Within LC-ωPBE-D3(BJ)/SMD//B3LYP-D4, Si–Ge bond oxidation in SiH2(GeH3)-GeH3 (SiGe model cluster) by aqueous HO2⁻ (1 M etchant, 2 extra explicit solvent waters, competing path to the lowest found, oxidation in multiple steps) (remark: this method missed its lab check; rough, as a constrained structure stands in for a saddle; ωB97M-V's barriers for Ge and SiGe are far above those from measured etch rates) is found to have a Gibbs energy of activation at 25 °C taken as the largest increase from the reactants or any preceding minimum of 103.1 kJ/mol.
Within r²SCAN+rVV10, the ligand transfer F* + Al(CH3)3 → CH3* + AlF(CH3)2, which hands CH3 to a top Hf atom (originally bonded to 6 F; already with 2 CH3 in place of as many F) on HfF4 (100) (1.52 nm² surface cell) (remark: the saddle covers only part of the step; the saddle may be that of another motion) is found to have a ΔE_ZPE for the barrier measured from the adsorbed state of 0.00 eV and a ZPVE correction to the saddle-point energy relative to isolated reactants of 0.10 eV.
Within r²SCAN, Ca on Ru's site in RuTi (Pm-3m) (remark: not checked against measurements; may not be converged with the cell's size) is found to have a heat of solution of calcium (references: bulk Ca and bulk Ru) of 4.98 eV.
An O atom (bonded to 2 In and 1 Ga at 1.83 to 2.16 Å) in In-Ga-O in the amorphous phase (In:Ga at. ratio 2:1) (pristine, quenched model 5) was studied in HSE06 on r²SCAN geometries (remark: such values missed their lab check; a learned potential made the glass), where its ¹⁷O NMR quadrupolar coupling parameter C_Q equals 5.56 MHz.
The etch step (*O)2SiF2 + HF(g) + H2O(g) → (*O)SiF3 + *OH + H2O(g) (HF breaking the Si-O back bond, with H2O as the proton's relay; once the site has reacted with 1 HF) on α-cristobalite SiO2(101) with a surface NH2 density of 4.9 nm⁻² (1.63 nm² surface cell) was studied in HSE06-D3(BJ)//r²SCAN+rVV10 (remark: not checked against measurements; the surface is metastable, as it has a lower form), where its energy of co-adsorption of both molecules prior to reaction (exothermic negative) equals -1.26 eV, its overall reaction energy (isolated reactants to isolated products) equals -0.14 eV, its ΔE_rxn (separated reactants → separated products, best site found) equals -0.40 eV and its ΔE (separated reactants → adsorbed products) equals -0.76 eV.
Within HSE, manganese in an interstitial position in zincblende SiGe (F-43m) (an ordered alloy, charge +1, spin 2, about C3v symmetry, nucleus: Ge with 4 Si at 2.39 to 2.40 Å, 4.9 Å from the atom with the most spin, mean of 3 alike) is found to have a N↑ − N↓ in the atom's Voronoi cell of 0.012 electrons, a spin-up minus spin-down s occupation in the atom's PAW sphere of 0.002 electrons and a p-orbital spin population in the atom's PAW sphere of 0.008 electrons.
Within DD-PBE0 on HSE06 geometries, tantalum substituting for zirconium paired with gallium substituting for zirconium in monoclinic zirconia (P21/c) (charge -1, spin 1/2, about C1 symmetry, nucleus: O with 1 Ta at 2.03 Å and 2 Zr at 2.09 to 2.12 Å, 2.03 Å from the atom with the most spin) is found to have an isotropic hyperfine parameter a for ¹⁷O of 3.65 MHz, an axial component of the ¹⁷O hyperfine tensor, (A∥ − A_iso)/2 of -3.97 MHz, a ¹⁷O NQCC of 2.38 MHz and a N↑ − N↓ in the atom's Voronoi cell of 0.045 electrons.
Cr impurity in trinickel silicide (Ni3Si) (Pm-3m) (element-rich limits at μ_i = μ_i(pure element) or where a vacancy formation energy reaches zero, other compounds neglected) was studied in r²SCAN (remark: this method missed its lab check; this route is in doubt), where its Q (V_Ni mechanism, equilibrium, Ni-rich, from the most stable site) equals 2.91 eV and its equilibrium E_a for Ni-vacancy-assisted diffusion from the ground-state site, Si-rich equals 2.02 eV.
AlH(CH3)2* dissociation to AlH(CH3)* and CH3* on Al–Co-terminated CoAl(110) with an adlayer of 14.3 Al atoms nm⁻² (surface cell area 0.91 nm²) was studied in harmonic transition-state theory on rev-vdW-DF2 (remark: this method missed its lab check on clean surfaces' barriers; it may split as it lands), where its base-10 logarithm of the forward reaction rate constant in s⁻¹ at 200 °C equals 11.5, its base-10 logarithm of the forward reaction rate constant in s⁻¹ at 300 °C equals 11.7 and its base-10 logarithm of the forward reaction rate constant in s⁻¹ at 400 °C equals 11.9.
the rupture of the Zr–N bond of ZrF3-NHZr(OH)3 (a molecular model of the oxidised surface of zirconium nitride) by the OH⁻ anion in water (hydrolysis reaction, 3 additional explicit waters, etchant concentration 1 mol/L) was studied in r²SCAN-D4/SMD//B3LYP-D4 (remark: this method missed its lab check; includes the metal's uptake of water; the metal may hold too few waters; forms with a further bridge, which can be much lower, were left out), where its reactant-complex free energy at 25 °C, referenced to the free reactants equals -216.2 kJ/mol.
Within B3LYP-D4/C-PCM with no outer waters, aqueous [Ti(C2O4)(H2O)4]⁺ (octahedral, doublet, ligand bound by 2 carboxyl O; ligand, in any protonation state: oxalate) is found to have a shortest Ti–O(carboxyl) bond length of 1.983 angstrom, a longest bonded Ti–O(carboxy) distance of 2.028 angstrom, a distance from Ti to the nearest coordinated water oxygen of 2.075 angstrom and a maximum Ti–O distance to coordinated water of 2.105 angstrom.
Mg/Si co-substituted wurtzite Al0.75Sc0.25N with cation-site fractions of 4.17% Mg and 4.17% Si (stress-free, one Al32Sc12Si2Mg2N48 SQS, most favourable unconstrained ferroelectric reversal path identified in a cell of 48 f.u.) was studied in LDA (remark: not checked against measurements), where its transition-state energy for polarization switching, relative to the initial polar state equals 73.5 meV per formula unit.
Au on C's site in C (Fd-3m) (charge -1, spin 1, about C3v symmetry, nucleus: Au with 6 C at 1.89 to 2.54 Å, part of the defect and with the most spin) was studied in r²SCAN on HSE06 geometries (remark: transition-metal guests' couplings missed their lab check; the orbital term is left out, and may be large), where its ¹⁹⁷Au isotropic hyperfine coupling constant equals -64.8 MHz and its ¹⁹⁷Au anisotropic hyperfine coupling b (A_∥ = a + 2b) equals -17.9 MHz.
Within r²SCAN+rVV10, SiH2I2 adsorption on clean Ia-3 In2O3(111) (coverage 0.56 per nm², reacted: split into SiH2I (on O) and I (on In), 1 I-Si bond opened) (remark: not checked against measurements; other products may be lower) is found to have an E_ads for reactive adsorption from the gas phase (negative if exothermic) of -3.82 eV.
Within BEEF-vdW on rev-vdW-DF2 geometries, an ordered monolayer of the carboxylic acid C3H6O2 (R-COOH → RCOO* + H*, R = ethyl, H* on a surface anion) on uncoated rutile-phase TiO2(110) (packing density 2.61 molecules/nm², 1 per supercell) (remark: not checked against measurements; sensitive to the slab's thickness) is found to have a monolayer formation energy per molecule from the uncoated substrate and the vapor (negative values favorable) of -1.35 eV.
Within r²SCAN ΔSCF on r²SCAN+rVV10 geometries, a surface Hf atom (bonded to 6 O, and to O of the adsorbate; 1.7 Å below the adsorbate-free surface's top heavy atom; one of 3 alike) beside intact adsorbed dicobalt hexacarbonyl tert-butylacetylene on monoclinic HfO2(-111) hydroxylated to 2.3 bridged and 2.3 terminal OH groups/nm² (adsorbed at an areal density of 0.76/nm²) (remark: its lab check passed, but had no case like this; less sure, as electrons probably drifted into a level that the hole pulls down; less sure for a transition metal in a compound) is found to have a Hf 4f7/2 binding energy shift relative to the substrate peak of 0.29 eV and a screening component of the substrate-referenced hafnium 4f7/2 binding-energy shift of 0.07 eV.
Within r²SCAN on HSE06 geometries, hydrogen in an interstitial position paired with lanthanum substituting for hafnium in HZO (HfZrO4) (Pc) (polar orthorhombic phase, Hf and Zr in alternate (001) planes, charge -1, spin 1/2, about C1 symmetry, nucleus: H with 1 O at 1.02 Å, 1 Hf at 2.42 Å and 1 La at 2.46 Å, part of the defect, 2.63 Å from the atom with the most spin) (remark: this charge is never the stable one) is found to have a ¹H Fermi contact coupling of 37.0 MHz, a ¹H anisotropic hyperfine constant b (A∥ = a + 2b) of 19.7 MHz and a N↑ − N↓ in the atom's Voronoi cell of 0.234 electrons.
Within r²SCAN, ferroelectric Pca21-phase HfO2 with uncompensated V_O (3.12% of O sites) ((111) film, +2% biaxial strain, Hf32O62 supercell, uniform polarization reversal via the tetragonal phase) (remark: not checked against measurements; the tetragonal structure is distorted) is found to have an energy of the switched state relative to the initial state, with the dopant sites unchanged of 2.5 meV per formula unit and a half of the polarisation reversal 2P_s along the c-axis of 47.6 μC/cm².
Magnesium substituting for silicon in 4H-silicon carbide (P63mc) (4H polytype, charge -1, spin 1/2, on the quasi-cubic site of Si, about Cs symmetry, nucleus: C with 4 Si at 1.87 to 1.90 Å, 6.4 Å from the atom with the most spin, mean of 2 alike) was studied in PBEsol on HSE06 geometries (remark: a mean over unlike nuclei or directions), where its carbon-13 contact hyperfine coupling equals 2.07 MHz, its axial component b of the carbon-13 hyperfine tensor (A∥ = a + 2b) equals 3.34 MHz and its N↑ − N↓ in the atom's Voronoi cell equals 0.029 electrons.
An O atom (bonded to 2 In, 1 Ga and 1 Zn; 2.74 Å from the defect) at an O vacancy holding one H (charge +1; as H on metal; the missing O was bonded to 1 In and 2 Ga; nearest metals Ga at 1.7 Å, Ga at 2.2 Å, In at 2.3 Å, In at 3.0 Å and Zn at 3.4 Å) in amorphous phase of In-Ga-Zn-O with 2:1:1 cation stoichiometry was studied in r²SCAN (remark: such values missed their lab check; a learned potential made the glass), where its ¹⁷O NMR quadrupolar coupling parameter C_Q equals -1.93 MHz and its EFG asymmetry parameter η equals 0.71.
Within HISS, an O vacancy with added N near the interface of amorphous Al2O3 on ZnO(11-20) (0.5 Å into the ZnO from interface 1) (remark: one site in one model; not checked against measurements) is found to have an E_b(N) at constant q = +2 (vs. free N atom, E_b > 0 means bound) of 1.87 eV, an E_b(N) at constant q = +1 (vs. free N atom, E_b > 0 means bound) of 3.41 eV, an E_b(N) at constant q = 0 (vs. free N atom, E_b > 0 means bound) of 4.53 eV, a binding energy relative to an isolated N atom with the Fermi level at midgap of ZnO (positive = bound) of 2.60 eV and an E_bind(N) (isolated-atom reference, exothermic positive, E_F = E_CBM of ZnO) of 6.36 eV.
an O vacancy near the GeO2-on-Ge(001) interface after F addition to the defect (a-GeO2 side of interface 1, d = 0.4 Å) was studied in r²SCAN (remark: one site in one model; one charge is only metastable; the same calculation in HSE06 missed its lab check), where its trap energy E_T − E_V for the 0/-1 transition, referenced to the Ge valence band equals 0.28 eV.
Within r²SCAN, a regular Si-Si bond with added Cl near the interface of SiO2 on Si0.75Ge0.25(001) strained to Si (at a depth of 1.6 Å in the Si0.75Ge0.25 from interface 1) (remark: one site in one model; the passivant doesn't stay bonded at the defect; the defect moves or rebonds away from this site; its depth differs with its charge; not checked against measurements) is found to have an E_b(Cl) at constant q = +1 (vs. free Cl atom, E_b > 0 means bound) of 2.91 eV, an E_b(Cl) at constant q = 0 (vs. free Cl atom, E_b > 0 means bound) of 1.78 eV and an E_bind(Cl) (relative to the isolated atom, ε_F at the VBM of Si0.75Ge0.25, positive if exothermic) of 1.78 eV.
Within r²SCAN, Sc on Al's site next to interstitial N in wurtzite AlN (P63mc) (charge -3, Cs symmetry, local vibrational mode: the 2nd highest of 3, mostly of atoms other than the defect's N) is found to have a change in harmonic vibrational frequency on ¹⁵N labelling of the ¹⁴N atom of the defect of -2.5 cm⁻¹ and a Δω_harm (¹⁴N → ¹⁵N, one N at 2.32 Å from the defect N) of -28.2 cm⁻¹.